First-principles data

Compound & Symmetry & System & Theory & Ionization energy [eV] \\
\hline
Pb$_{4}$SnSe$_{2}$Te$_{3}$(010) slab & Cm, no. 8 & 4.4 Å film & r2SCAN+rVV10 & 4.9 \\
NaFeO$_{6}$I(11$\bar{2}$0) slab & P312, no. 149 & 7.5 Å film & r2SCAN meta-GGA & 7.2 \\
LiSrBi & Pnma & (100) surface, 12.1 Å film & DFT (PBEsol) & 3.6 \\
Ga$_{3}$Al$_{2}$NP$_{4}$ & - & (010)-cut slab, about 8 Å thick (on the ordered crystal's own axes), with As for the outermost P & r2SCAN meta-GGA & 5.6 \\